DFT results

C dangling bond (backed by three Si, a C adatom over a second-layer C) near the interface of SiO2 on the polar faces of 4H-SiC (model 2), a-SiO₂, 0.4 Å from interface 1 with the Si-terminated (0001) face of 4H-SiC by HSE06 hybrid DFT (remark: one site in one model; one charge is only metastable; this method missed its lab check) → 0/-1 trap level above the valence band edge of 4H-SiC 3.37 eV